Calculated properties

compound & symmetry & case & functional & DOS near E_F (about ±0.4 eV) [states/eV per atom] \\
\hline
Nb2CN & P-3m1 & P-3m1 configuration, 25% heteroatomic pairs & DFT (r2SCAN) & 0.386 \\